Simulation summary

[harmonic transition-state theory on RPBE//rev-vdW-DF2] reaction Ni(CH2CHCH2)(Cp)* + H* → Ni(CH2CHCH2)* + CpH* on Ni-terminated δ-Ni2Si(100) (axes b < a < c) (remark: an adsorbate's ring lies on the surface, and has nearly left its metal): log10(kf/s⁻¹) at 200 °C, per site at unit coverages = 5.6, log10(kf/s⁻¹) at 300 °C, per site at unit coverages = 6.8, log10(kf/s⁻¹) at 400 °C, per site at unit coverages = 7.7
[harmonic transition-state theory on rev-vdW-DF2] reaction Al(N(CH3)2)* + H* → Al* + HN(CH3)2* on Al/Cu-terminated θ-CuAl2(101) (remark: this method missed its lab check on barriers; the saddle is only one stage's, and another may be higher; DFT didn't follow the whole path): log10(kf/s⁻¹) at 200 °C, per site at unit coverages = 0.2, log10(kf/s⁻¹) at 300 °C, per site at unit coverages = 2.7, log10(kf/s⁻¹) at 400 °C, per site at unit coverages = 4.4, lg(k_rev/s⁻¹) at 300 °C, site-normalised, unit coverages = 4.9
[harmonic transition-state theory on optB88-vdW//rev-vdW-DF2] the reaction RhCl(PF3)2* → RhCl(PF3)* + PF3* on Rh(211) precovered with 7.9 NH per nm², 1.78 nm² cell (remark: the same calculation in rev-vdW-DF2 missed its lab check on clean surfaces' barriers; an adsorbed state may be short-lived; it may split as it lands; the saddle has no imaginary mode on a rigid slab; may be too fast, as any rise to the separated fragments isn't counted): log₁₀ of the forward rate constant kf (s⁻¹) at 200 °C = 10.5, log₁₀ of the forward rate constant kf (s⁻¹) at 300 °C = 10.6, log₁₀ of the forward rate constant kf (s⁻¹) at 400 °C = 10.8
[harmonic transition-state theory on rev-vdW-DF2] the reaction Ru(OH)* + H* → Ru* + H2O* on Al/Ru-terminated RuAl(110) (remark: this method missed its lab check on barriers; the saddle is only one stage's, and another may be higher; DFT didn't follow the whole path): log10(kf/s⁻¹) at 200 °C, per site at unit coverages = -2.5, log10(kf/s⁻¹) at 300 °C, per site at unit coverages = 0.0, log10(kf/s⁻¹) at 400 °C, per site at unit coverages = 1.8, lg(k_rev/s⁻¹) at 300 °C, site-normalised, unit coverages = 9.5